When TiNb [Cmmm] is calculated with G0W0 from r2SCAN, the lifetime of electrons at 2 eV by G0W0 is 5.0 fs, the inelastic mean free path of electrons at 2 eV by G0W0 is 2.6 nm, the inelastic mean free path of electrons at 5 eV by G0W0 is 0.6 nm, the lifetime of holes at 2 eV by G0W0 is 2.7 fs and the inelastic mean free path of holes at 2 eV by G0W0 is 1.0 nm.
We ran G0W0 from r2SCAN on Au3Al [Pm-3m] and found that its lifetime of electrons at 2 eV by G0W0 is 12.3 fs, its inelastic mean free path of electrons at 2 eV by G0W0 is 16.0 nm, its inelastic mean free path of electrons at 5 eV by G0W0 is 3.6 nm, its lifetime of holes at 2 eV by G0W0 is 17.6 fs and its inelastic mean free path of holes at 2 eV by G0W0 is 13.1 nm.
We ran G0W0 from r2SCAN on Pt3Se4 [#166] and found that its lifetime of electrons at 2 eV by G0W0 is 6.9 fs, its inelastic mean free path of electrons at 2 eV by G0W0 is 2.3 nm, its inelastic mean free path of electrons at 5 eV by G0W0 is 1.2 nm, its lifetime of holes at 2 eV by G0W0 is 7.9 fs and its inelastic mean free path of holes at 2 eV by G0W0 is 2.2 nm.
We ran G0W0 from r2SCAN on HfW3 [#71] and found that its lifetime of electrons at 2 eV by G0W0 is 13.5 fs, its inelastic mean free path of electrons at 2 eV by G0W0 is 7.6 nm, its inelastic mean free path of electrons at 5 eV by G0W0 is 1.1 nm, its lifetime of holes at 2 eV by G0W0 is 6.0 fs and its inelastic mean free path of holes at 2 eV by G0W0 is 1.9 nm.
When HgGeTe [#156] is calculated with G0W0 from r2SCAN, the lifetime of electrons at 2 eV by G0W0 is 8.2 fs, the inelastic mean free path of electrons at 2 eV by G0W0 is 8.0 nm, the inelastic mean free path of electrons at 5 eV by G0W0 is 2.2 nm, the lifetime of holes at 2 eV by G0W0 is 10.8 fs and the inelastic mean free path of holes at 2 eV by G0W0 is 8.1 nm.
When ScB3 [#191] is calculated with G0W0 from r2SCAN, the lifetime of electrons at 2 eV by G0W0 is 5.0 fs, the inelastic mean free path of electrons at 2 eV by G0W0 is 2.5 nm, the inelastic mean free path of electrons at 5 eV by G0W0 is 0.4 nm, the lifetime of holes at 2 eV by G0W0 is 2.7 fs and the inelastic mean free path of holes at 2 eV by G0W0 is 1.4 nm.
We ran G0W0 from r2SCAN on NaY2S3 [#194] (start: r²SCAN) and found that its lifetime of electrons at 2 eV by G0W0 is 3.7 fs, its inelastic mean free path of electrons at 2 eV by G0W0 is 1.7 nm and its inelastic mean free path of electrons at 5 eV by G0W0 is 0.5 nm.